Crystal & Symmetry & System & Functional & Theoretical band gap [eV] & expt. \\
\hline
Ni2Cu3 & R-3m & - & GGA-PBEsol & 0.0 & - \\
InAl₄NAs₄ & R3m, rhombohedral & at the lattice parameters of InGa₄NAs₄ & HSE & 0.5 & - \\
GeSbSe₃ & R3m, rhombohedral & at the lattice parameters of GeSbTe₃ & HSE & 0.0 & - \\
KGaO₂ & P6₃/mmc, hexagonal & - & HSE & 5.0 & - \\
monoclinic NiP₂ & C2/c, monoclinic & - & HSEsol & 1.3 & band gap 0.5 eV (monoclinic, polycrystal, thermal gap, extrapolated to 0 K, resistivity versus temperature) \\
ordered Zn₀.₂₅Cd₀.₅Hg₀.₂₅Se & Pmm2, orthorhombic & - & HSE12s & 1.2 & - \\
Ga5Al3P8 & P3m1 & - & DSH & 2.5 & - \\
ordered Cd₀.₅Hg₀.₅Se₀.₂₅Te₀.₇₅ & P3m1, trigonal & - & BEEF-vdW & 0.0 & - \\
cubic Ca2Sn & Fm-3m & +2% uniaxial strain along [001] & TM & 0.5 & unstrained Ca2Sn (Pnma): band gap 0.9 eV (298 K) \\
Hf3Si4C7 & R3m & on the lattice of Ti3Si4C7 & HSE & 1.4 & - \\
MgLaScCd & F4̄3m, cubic & under uniaxial strain of +2% in the [100] direction & r²SCAN & 0.0 & - \\
ordered BaPdSi₀.₅Ge₂.₅ & Amm2, orthorhombic & - & optB88-vdW & 0.0 & - \\
KLuSe₂ & P3̄m1, trigonal & (101̄0) in-plane biaxial strain of -1% & HSE & 2.9 & - \\
KO & C2/m, monoclinic & - & GW (G0W0 from r²SCAN) & 4.5 & - \\
ZnHfN₂ & P3m1, trigonal & at 10 GPa & GW (G0W0 from r²SCAN) & 3.3 & - \\
SnCu & P6/mmm, hexagonal & - & r²SCAN+rVV10 & 0.0 & - \\